DFT results

Formula	Symmetry	Theory	Volume [Å³ per atom]
Au3Sc3S3Te2Se	Cm	hybrid DFT (HSE06)	23.8